Computed values

r2SCAN meta-GGA run on MgGa3Al2 (Cmmm) finished: theoretical bandgap energy = 0.00 eV
HSE06 hybrid DFT run on Pb2LiBrCl4 (C2/m) finished: theoretical bandgap energy = 4.07 eV
HSE06 hybrid DFT run on Tl4Hg3S2 (C2/m) finished: theoretical bandgap energy = 0.00 eV
HSE06 hybrid DFT run on LiYbC2N4 (Pbcn) finished: theoretical bandgap energy = 2.97 eV
r2SCAN meta-GGA run on PdTi4 (I4/mmm) finished: theoretical bandgap energy = 0.00 eV
r2SCAN meta-GGA run on IrNi2MgB (P4/mmm) finished: theoretical bandgap energy = 0.00 eV
HSE06 hybrid DFT run on Np2LiF8 (C2/m) finished: theoretical bandgap energy = 0.32 eV
HSE06 hybrid DFT run on Rb4AuHCl2 (P2/m) finished: theoretical bandgap energy = 3.49 eV
HSE06 hybrid DFT run on HoNaP2O7 (P2_1/c) (remark: 4f levels left out) finished: theoretical bandgap energy = 7.33 eV
HSE06 hybrid DFT run on Tl3ErSc2Te6 (C2/m) (remark: 4f levels left out) finished: theoretical bandgap energy = 0.67 eV
r2SCAN meta-GGA run on Pd7GaAs2 (I4/mmm) finished: theoretical bandgap energy = 0.00 eV
r²SCAN+rVV10 run on Hf2PbNa2Te6 (C2/m) finished: theoretical bandgap energy = 1.34 eV
HSE06 hybrid DFT run on chromium(III) fluoride (C2/m) finished: theoretical bandgap energy = 5.30 eV
HSE06 hybrid DFT run on La6C2NF3 (C2/m) finished: theoretical bandgap energy = 0.00 eV
HSE06 hybrid DFT run on MnSiTe3 (R-3) finished: theoretical bandgap energy = 0.00 eV
HSE06 hybrid DFT run on Ge2TeI2 (R-3m) finished: theoretical bandgap energy = 1.64 eV